crystal	symmetry	system	functional	result	observed
Ge3Si3N8	#146	-	MACE-MPA-0+D3(BJ) (machine-learned potential)	mean atomic volume 10.5 A^3/atom	-
InAlN2	#156	+1.5% [0001] uniaxial strain	MS2	calculated Eg^dir 0.904 eV	Al0.5In0.5N (alloy, wurtzite, P63mc): optical gap 2.56 eV (film, sputtered on sapphire, degenerate n-type 10^20-10^21 cm-3, Burstein-Moss shifted)